| crystal | space group | theory | result |
|---|---|---|---|
| double perovskite LiSr2ReO6 | Fm-3m | DFT-r2SCAN | electrons per atom (filled shells, Re 5d) 3.8; band centre from the valence band top (filled shells, Re 5d) -5.05 eV; electrons per atom (filled shells, O 2p) 5.0; band centre from the valence band top (filled shells, O 2p) -2.19 eV |
| C24H12I4N2 | P-1 | r²SCAN+rVV10 | electrons per atom (filled shells, C 2p) 2.8; band centre from the valence band top (filled shells, C 2p) -5.01 eV; electrons per atom (filled shells, H 1s) 0.7; band centre from the valence band top (filled shells, H 1s) -6.16 eV; electrons per atom (filled shells, N 2p) 3.5; band centre from the valence band top (filled shells, N 2p) -4.26 eV |
| Bi4CoFe3O8(AsO4)4 | P-1 | r²SCAN+U | electrons per atom (filled shells, Fe 3d) 5.6; band centre from the Fermi level (filled shells, Fe 3d) -6.22 eV; electrons per atom (filled shells, As 4s) 0.5; band centre from the Fermi level (filled shells, As 4s) -9.54 eV; electrons per atom (filled shells, As 4p) 1.2; band centre from the Fermi level (filled shells, As 4p) -5.70 eV |
| KAgSeF6 | P312, no. 149 | DFT-r2SCAN | electrons per atom (filled shells, K 3p) 6.0; band centre from the valence band top (filled shells, K 3p) -11.38 eV; electrons per atom (filled shells, Ag 4d) 9.9; band centre from the valence band top (filled shells, Ag 4d) -0.54 eV; electrons per atom (filled shells, Se 4p) 1.7; band centre from the valence band top (filled shells, Se 4p) -6.67 eV |
| Sr2RhPd3Ge4 | P-4m2, no. 115 | DFT-r2SCAN | electrons per atom (filled shells, Ge 4p) 3.0; band centre from the Fermi level (filled shells, Ge 4p) -3.16 eV |
| Ca2CoRh2Ir2B4 | Fmmm | DFT-r2SCAN | electrons per atom (filled shells, B 2p) 2.5; band centre from the Fermi level (filled shells, B 2p) -3.85 eV |
| Rb2AcSbTe4 | P2/m | r²SCAN+rVV10 | electrons per atom (filled shells, Rb 4p) 6.0; band centre from the valence band top (filled shells, Rb 4p) -10.89 eV; electrons per atom (filled shells, Ac 6d) 1.9; electrons per atom (filled shells, Ac 5f) 0.4; band centre from the valence band top (filled shells, Ac 5f) -2.27 eV; electrons per atom (filled shells, Sb 5s) 2.0 |
| MgCrCl4 | C2/c | r²SCAN+U+rVV10 | electrons per atom (filled shells, Cr 3d) 4.6; band centre from the valence band top (filled shells, Cr 3d) -2.00 eV; electrons per atom (filled shells, Cl 3p) 5.6; band centre from the valence band top (filled shells, Cl 3p) -4.02 eV |
| Ba5RhSb2 | Pbam, no. 55 | r²SCAN+rVV10 | electrons per atom (filled shells, Sb 5p) 4.9; band centre from the Fermi level (filled shells, Sb 5p) -1.88 eV |
| ZnGa4Bi | C2/m, no. 12 | DFT-r2SCAN | electrons per atom (filled shells, Zn 3d) 9.9; band centre from the Fermi level (filled shells, Zn 3d) -7.79 eV; electrons per atom (filled shells, Ga 4s) 1.2; band centre from the Fermi level (filled shells, Ga 4s) -6.02 eV; electrons per atom (filled shells, Ga 4p) 2.1; electrons per atom (filled shells, Bi 6s) 1.8 |
| Y2NiC4 | Ibam, no. 72 | DFT-r2SCAN | electrons per atom (filled shells, Y 4d) 1.9; band centre from the Fermi level (filled shells, Y 4d) -3.91 eV; electrons per atom (filled shells, Ni 3d) 8.7; band centre from the Fermi level (filled shells, Ni 3d) -2.55 eV; electrons per atom (filled shells, C 2p) 3.2; band centre from the Fermi level (filled shells, C 2p) -5.19 eV |
| Sc4Ni2PtCu | R-3m, no. 166 | DFT-r2SCAN | electrons per atom (filled shells, Sc 3d) 1.9; band centre from the Fermi level (filled shells, Sc 3d) -2.32 eV; electrons per atom (filled shells, Ni 3d) 8.9; band centre from the Fermi level (filled shells, Ni 3d) -1.96 eV; electrons per atom (filled shells, Pt 5d) 9.0; band centre from the Fermi level (filled shells, Pt 5d) -4.18 eV |
| Sn5W8O22 | P63/m | r²SCAN+U | electrons per atom (filled shells, Sn 5s) 1.6; band centre from the valence band top (filled shells, Sn 5s) -3.87 eV; electrons per atom (filled shells, Sn 5p) 1.1; band centre from the valence band top (filled shells, Sn 5p) -3.26 eV; electrons per atom (filled shells, W 5d) 3.5; band centre from the valence band top (filled shells, W 5d) -4.36 eV |
| Ca8Sn2Bi | C2/m, no. 12 | DFT-r2SCAN | electrons per atom (filled shells, Bi 6p) 4.9; band centre from the Fermi level (filled shells, Bi 6p) -2.62 eV |
| RbBr6Cl | P1, no. 1 | r²SCAN+rVV10 | electrons per atom (filled shells, Rb 4p) 6.0; band centre from the valence band top (filled shells, Rb 4p) -9.51 eV; electrons per atom (filled shells, Br 4p) 5.1; band centre from the valence band top (filled shells, Br 4p) -1.91 eV; electrons per atom (filled shells, Cl 3p) 5.3; band centre from the valence band top (filled shells, Cl 3p) -1.94 eV |
| Cs5AsP4Se12 | P42/m, no. 84 | r²SCAN+rVV10 | electrons per atom (filled shells, Se 4p) 4.6; band centre from the valence band top (filled shells, Se 4p) -2.09 eV |
| La5Zn2Si | I4/mcm, no. 140 | DFT-r2SCAN | electrons per atom (filled shells, La 5d) 2.4; band centre from the Fermi level (filled shells, La 5d) -1.34 eV; electrons per atom (filled shells, La 4f) 0.1; band centre from the Fermi level (filled shells, La 4f) -0.84 eV; electrons per atom (filled shells, Zn 3d) 9.9; band centre from the Fermi level (filled shells, Zn 3d) -7.10 eV |
| Cs2NpO2S2 | C2/m, no. 12 | r²SCAN+rVV10 | electrons per atom (filled shells, O 2p) 4.3; band centre from the valence band top (filled shells, O 2p) -3.49 eV; electrons per atom (filled shells, S 3p) 4.7; band centre from the valence band top (filled shells, S 3p) -0.91 eV |
| NaCu2(SeO4)2(OH)2 | C2/m | DFT-r2SCAN | electrons per atom (filled shells, Cu 3d) 9.1; band centre from the valence band top (filled shells, Cu 3d) -2.53 eV; electrons per atom (filled shells, H 1s) 0.3; band centre from the valence band top (filled shells, H 1s) -6.81 eV; electrons per atom (filled shells, Se 4p) 1.4; band centre from the valence band top (filled shells, Se 4p) -6.39 eV |
| Ti3ZnC | Pm-3m, no. 221 | DFT-r2SCAN | electrons per atom (filled shells, Ti 3d) 2.9; band centre from the Fermi level (filled shells, Ti 3d) -1.99 eV; electrons per atom (filled shells, Zn 3d) 9.9; band centre from the Fermi level (filled shells, Zn 3d) -6.91 eV; electrons per atom (filled shells, C 2p) 3.5; band centre from the Fermi level (filled shells, C 2p) -3.76 eV |
| La3AuGa3Ge2 | P-62m, no. 189 | DFT-r2SCAN | electrons per atom (filled shells, Ge 4p) 2.7; band centre from the Fermi level (filled shells, Ge 4p) -2.36 eV |
| C16H16ClNO2S2 | Pc, no. 7 | r²SCAN+rVV10 | electrons per atom (filled shells, C 2p) 2.7; band centre from the valence band top (filled shells, C 2p) -5.41 eV; electrons per atom (filled shells, H 1s) 0.7; band centre from the valence band top (filled shells, H 1s) -5.65 eV; electrons per atom (filled shells, O 2p) 4.2; band centre from the valence band top (filled shells, O 2p) -4.64 eV |
| K3CeAc2O6 | C2/m, no. 12 | r²SCAN+U | electrons per atom (filled shells, K 3p) 5.9; band centre from the valence band top (filled shells, K 3p) -15.32 eV; electrons per atom (filled shells, Ce 5d) 1.2; band centre from the valence band top (filled shells, Ce 5d) -4.15 eV; electrons per atom (filled shells, Ce 4f) 1.2; band centre from the valence band top (filled shells, Ce 4f) -0.39 eV |
| C10H10Cl2N2O8 | P21/c | r²SCAN+rVV10 | electrons per atom (filled shells, C 2p) 2.8; band centre from the valence band top (filled shells, C 2p) -4.72 eV; electrons per atom (filled shells, H 1s) 0.6; band centre from the valence band top (filled shells, H 1s) -5.98 eV; electrons per atom (filled shells, O 2p) 4.7; band centre from the valence band top (filled shells, O 2p) -2.54 eV |